First-principles data

Formula	Symmetry	System	Functional	Remark	Result
kyanite (Al2SiO5)	-	F-for-O substitution, 2i site at (0.32, 0.12, 0.32)	r2SCAN with HSE06 band edges	further charges may be stable	transition level above valence band (+1/-1) 7.09 eV; transition level below conduction band (+1/-1) 0.61 eV
orthorhombic MgCoBO4	Pnma, orthorhombic	Pr-for-Mg substitution	r2SCAN with HSE06 band edges	4f levels left out	transition level above valence band (+1/0) 3.27 eV; transition level below conduction band (+1/0) 1.14 eV
tetragonal MgHgSn2As4	I-4, tetragonal	Li-for-Mg substitution	r2SCAN+rVV10 with HSE06 band edges	-	transition level above valence band (0/-1) 0.01 eV; transition level below conduction band (0/-1) 0.44 eV
corundum (aluminium oxide)	-	Hf-for-Al substitution complexed with the O vacancy	r²SCAN	-	transition level above valence band (+3/+2) 1.69 eV; transition level above valence band (+2/+1) 2.58 eV; transition level above valence band (+1/0) 4.63 eV; transition level above valence band (0/-1) 5.75 eV; transition level above valence band (-1/-2) 6.62 eV; transition level above valence band (-2/-3) 7.06 eV
zircon-type hafnium orthosilicate	-	B-for-Si substitution complexed with a N-for-O substitution	PBE0	B_Si–N_O(+4) has rearranged away from the named sites	transition level above valence band (+4/+3) 1.48 eV
monoclinic hafnium dioxide	-	interstitial Mo	r2SCAN with HSE06 band edges	further charges may be stable	transition level above valence band (+6/+5) 0.48 eV; transition level below conduction band (+6/+5) 5.21 eV; transition level above valence band (+5/+4) 1.36 eV; transition level below conduction band (+5/+4) 4.33 eV; transition level above valence band (+4/+3) 1.94 eV; transition level below conduction band (+4/+3) 3.75 eV
wurtzite-derived beryllium silicon nitride	-	N-on-Si antisite	HSE	-	transition level above valence band (-2/-3) 4.79 eV; transition level below conduction band (-2/-3) 1.71 eV
tetragonal erbium pyrogermanate	-	Er-on-Ge antisite	HSE	further charges may be stable; 4f levels left out	transition level above valence band (0/-1) 1.68 eV; transition level below conduction band (0/-1) 4.09 eV
cubic diamond (carbon)	-	substitutional Al dopant complexed with a native C interstitial	r²SCAN	-	transition level above valence band (0/-1) 1.88 eV; transition level above valence band (-1/-2) 3.47 eV
wurtzite GaN	P63mc	As on N's site next to Zn on Ga's site	HSE	As_N–Zn_Ga(+3) can rearrange into a lower defect; As_N–Zn_Ga can rearrange into a lower defect	transition level above valence band (+3/+1) 0.20 eV; transition level below conduction band (+3/+1) 3.00 eV
MgZn3Se4	I-42m	interstitial Zn	HSE	further charges may be stable	transition level above valence band (+2/+1) 2.26 eV; transition level below conduction band (+2/+1) 0.42 eV; transition level above valence band (+1/0) 2.35 eV; transition level below conduction band (+1/0) 0.32 eV
quartz (silicon dioxide)	P3_221, trigonal	B-for-Si substitution complexed with a C-for-Si substitution	PBE0	-	transition level above valence band (0/-1) 3.46 eV
beta-gallia	-	N-for-O substitution complexed with a Si-for-Ga substitution	r²SCAN	-	transition level above valence band (+2/+1) -0.12 eV; transition level above valence band (+1/0) 1.16 eV
aluminum nitride (AlN)	-	As-for-N substitution	HSE	As_N can rearrange into a lower defect; at or just beyond a band edge in HSE06	transition level above valence band (0/-1) 5.73 eV; transition level below conduction band (0/-1) -0.13 eV
monoclinic CuAlTeS	Cc, monoclinic	S-on-Te antisite	r2SCAN with HSE06 band edges	-	transition level above valence band (0/-2) 2.37 eV; transition level below conduction band (0/-2) 0.12 eV
trigonal BaSr2O3	P-3m1, trigonal	N-for-O substitution, Wyckoff position 2d (1/3, 2/3, 0.82)	r2SCAN with HSE06 band edges	-	transition level above valence band (0/-1) 2.53 eV; transition level below conduction band (0/-1) 1.63 eV
hexagonal sodium arsenide (Na3As)	P6_3/mmc, hexagonal	Se-for-As substitution	HSE	further charges may be stable	transition level above valence band (+1/0) 0.74 eV; transition level below conduction band (+1/0) 0.00 eV
4H-SiC	P63mc	Sc on Si's site next to interstitial O	r²SCAN	at or just beyond a band edge in HSE06	transition level above valence band (+2/+1) -0.38 eV
orthorhombic Ca3InP3	Pnma, orthorhombic	interstitial H	DD-RSH-CAM	-	transition level above valence band (+1/-1) 1.26 eV; transition level below conduction band (+1/-1) 0.56 eV
beta-magnesium silicide	-	P-for-Si substitution	HSE	further charges may be stable	transition level above valence band (+1/0) 0.56 eV; transition level below conduction band (+1/0) 0.00 eV
monoclinic ordered Mg0.5Zn0.5Se	Cm, monoclinic	vanadium-for-Mg substitution, Wyckoff position 2a (0.25, 0, 0.74)	r2SCAN+rVV10 with HSE06 band edges	-	transition level above valence band (+1/0) 1.73 eV; transition level below conduction band (+1/0) 1.26 eV
monoclinic BaGa2Ge2O8	P2_1/c, monoclinic	Co-for-Ga substitution, Wyck. 4e, frac. coords [0.43, 0.08, 0.73]	HSE	-	transition level above valence band (+1/0) 1.09 eV; transition level below conduction band (+1/0) 4.23 eV; transition level above valence band (0/-1) 3.22 eV; transition level below conduction band (0/-1) 2.10 eV
monoclinic BaTi2F10	C2/c, monoclinic	Ho-for-Ba substitution	r2SCAN with HSE06 band edges	further charges may be stable; 4f levels left out	transition level above valence band (+1/0) 4.47 eV; transition level below conduction band (+1/0) 1.73 eV
orthorhombic C6H7BrO3	P2_12_12_1, orthorhombic	H vacancy	DD-RSH-CAM	further charges may be stable	transition level above valence band (+1/0) 1.05 eV; transition level below conduction band (+1/0) 6.25 eV; transition level above valence band (0/-1) 4.64 eV; transition level below conduction band (0/-1) 2.66 eV